When TiPdGe in P6̄2m (+2% strain applied along the [11̄00] axis) is calculated with HSE06, the average DOS within approximately ±0.2 eV of the Fermi level is 0.198 states/eV per atom, the strain energy E_s is 3.146 meV per atom and the uniaxial normal stress (compression negative) is 3.199 GPa. When Ga₃BN₂Sb₂ in Pm is calculated with PBEsol, the average DOS within approximately ±0.2 eV of the Fermi level is 0.222 states/eV per atom. We ran r²SCAN+D3(BJ)-ATM+SOC on Rh7Ag in Fm-3m and found that its average DOS within approximately ±0.2 eV of the Fermi level is 1.451 states/eV per atom. We ran MS-B86bl on ordered FeSn₀.₅Si₀.₅ in P4/mmm (in the Fe₂GaSi lattice) and found that its average DOS within approximately ±0.2 eV of the Fermi level is 0.221 states/eV per atom and its average Fermi velocity is 4.252 10⁵ m/s. When MgScBi in P4/nmm is calculated with PBEsol, the average DOS within approximately ±0.2 eV of the Fermi level is 0.872 states/eV per atom, the Voigt–Reuss–Hill shear modulus is 22.46 GPa, the Young's modulus (Voigt–Reuss–Hill average) is 58.15 GPa, the elastic stiffness c11 is 76.71 GPa, the elastic stiffness c12 is 12.51 GPa and the elastic stiffness c13 is 40.58 GPa. When HfTiW₂C₃ in Cm is calculated with mBEEF, the average DOS within approximately ±0.2 eV of the Fermi level is 0.357 states/eV per atom. When W₂Co₃PtNi₂ in Pmm2 (-0.75% strain applied along the [001] axis) is calculated with N12, the average DOS within approximately ±0.2 eV of the Fermi level is 0.808 states/eV per atom, the strain energy E_s is 0.602 meV per atom and the uniaxial normal stress (compression negative) is -1.825 GPa. We ran PBEsol on MnCu4S5 in I-4 (-1% biaxial strain in the (001) plane) and found that its average DOS within approximately ±0.2 eV of the Fermi level is 0.439 states/eV per atom, its degree of spin polarisation around E_F is 41.06 %, its maximum site-projected spin moment is 1.543 Bohr magnetons, its strain energy E_s is 0.914 meV per atom and its mean in-plane normal stress in the tension-positive convention is -0.795 GPa. We ran PBEsol on Mo₂GaC MAX phase (+1.5% strain applied along the [112̄0] axis) and found that its average DOS within approximately ±0.2 eV of the Fermi level is 0.571 states/eV per atom, its strain energy E_s is 1.607 meV per atom and its uniaxial normal stress (compression negative) is 2.941 GPa. When LaPdCuCd in R3m (in the LaPdCuZn lattice) is calculated with WC, the average DOS within approximately ±0.2 eV of the Fermi level is 0.587 states/eV per atom and the average Fermi velocity is 5.029 10⁵ m/s. We ran SG4 on Mo₂ZrS₃Te₃ in P3m1 (remark: doubtful) and found that its average DOS within approximately ±0.2 eV of the Fermi level is 0.358 states/eV per atom. When Ni₆AgAu in P4/mmm (spin-restricted) is calculated with PBEsol, the average DOS within approximately ±0.2 eV of the Fermi level is 2.432 states/eV per atom and the total energy relative to the FM-initialised calculation is 33.11 meV per Ni atom. When Ga₂AlN₂As in P3m1 (in the Ga₂AlN₂P lattice) is calculated with LDA (VWN), the average DOS within approximately ±0.2 eV of the Fermi level is 0.156 states/eV per atom. We ran r2SCAN on VRh₂Ga in I4/mmm and found that its average DOS within approximately ±0.2 eV of the Fermi level is 0.632 states/eV per atom, its average Fermi velocity is 3.350 10⁵ m/s, its degree of spin polarisation around E_F is 47.01 % and its maximum site-projected spin moment is 0.858 Bohr magnetons. We ran r2SCAN on Hf4MnCu in P4/mmm (remark: doubtful: the run may have ended in a false, metastable or unconverged electronic or spin state) and found that its average DOS within approximately ±0.2 eV of the Fermi level is 1.179 states/eV per atom and its maximum site-projected spin moment is 0.002 Bohr magnetons. When ScYAsSb in R3m is calculated with PBEsol, the average DOS within approximately ±0.2 eV of the Fermi level is 0.175 states/eV per atom, the average Fermi velocity is 7.002 10⁵ m/s, the Voigt–Reuss–Hill shear modulus is 43.79 GPa, the Young's modulus (Voigt–Reuss–Hill average) is 110.5 GPa, the elastic stiffness c11 is 129.7 GPa and the elastic stiffness c12 is 41.66 GPa. We ran SCAN on HfZrSi2 in P4/mmm (+2% uniaxial strain along [100]) and found that its average DOS within approximately ±0.2 eV of the Fermi level is 0.211 states/eV per atom, its average Fermi velocity is 4.103 10⁵ m/s, its strain energy E_s is 1.788 meV per atom and its uniaxial normal stress (compression negative) is 1.575 GPa. When Hf₂V₃Co in R3̄m (at 5 GPa) is calculated with r2SCAN, the average DOS within approximately ±0.2 eV of the Fermi level is 0.648 states/eV per atom. We ran LDA on CoCr₂Se₄ in C2/m (+3% (001) biaxial strain, out-of-plane dimension fixed) and found that its average DOS within approximately ±0.2 eV of the Fermi level is 0.653 states/eV per atom, its degree of spin polarisation around E_F is 22.06 % and its maximum site-projected spin moment is 2.868 Bohr magnetons. We ran PBEsol on Pd₆In in R3̄ (in the Au₆In lattice) and found that its average DOS within approximately ±0.2 eV of the Fermi level is 1.045 states/eV per atom. We ran LDA on TaAg₃ in P4/nmm and found that its average DOS within approximately ±0.2 eV of the Fermi level is 0.442 states/eV per atom. We ran MVS on BaZnSi in P6₃/mmc (+2.4% equibiaxial strain in (101̄0)) and found that its average DOS within approximately ±0.2 eV of the Fermi level is 0.215 states/eV per atom. We ran r2SCAN on VSi₄C₅ in R3m (in the HfSi₄C₅ lattice) and found that its average DOS within approximately ±0.2 eV of the Fermi level is 0.129 states/eV per atom, its degree of spin polarisation around E_F is 92.91 % and its maximum site-projected spin moment is 1.009 Bohr magnetons. When CoNi₅ in Cmmm is calculated with BEEF-vdW, the average DOS within approximately ±0.2 eV of the Fermi level is 1.361 states/eV per atom, the degree of spin polarisation around E_F is -78.11 % and the maximum site-projected spin moment is 1.722 Bohr magnetons. When PbHgTe₂ in P4/mmm is calculated with HSE06, the average DOS within approximately ±0.2 eV of the Fermi level is 0.354 states/eV per atom. When TaW₂Re₄ in I4mm is calculated with PBEsol, the average DOS within approximately ±0.2 eV of the Fermi level is 0.796 states/eV per atom. When EuNi₂Sb₂ in I4/mmm is calculated with LDA, the average DOS within approximately ±0.2 eV of the Fermi level is 0.930 states/eV per atom, the degree of spin polarisation around E_F is 47.72 % and the maximum site-projected spin moment is 6.667 Bohr magnetons. When CoIr₂Pd₂ in I4/mmm is calculated with optPBE-vdW, the average DOS within approximately ±0.2 eV of the Fermi level is 1.552 states/eV per atom, the degree of spin polarisation around E_F is -6.94 % and the maximum site-projected spin moment is 0.879 Bohr magnetons. We ran rVV10 on VMnCo₆ in P6̄m2 and found that its average DOS within approximately ±0.2 eV of the Fermi level is 1.382 states/eV per atom. We ran PBEsol on hexagonal WC in P6̄m2 (+1.5% strain applied along the [112̄0] axis) and found that its average DOS within approximately ±0.2 eV of the Fermi level is 0.150 states/eV per atom, its strain energy E_s is 4.041 meV per atom and its uniaxial normal stress (compression negative) is 8.511 GPa. When layered perovskite Sr₂RuO₄ in I4/mmm is calculated with AM05, the average DOS within approximately ±0.2 eV of the Fermi level is 0.489 states/eV per atom. When Ba₂PtNiS₆ in Fm3̄m (at 1 GPa) is calculated with LAK, the average DOS within approximately ±0.2 eV of the Fermi level is 1.034 states/eV per atom.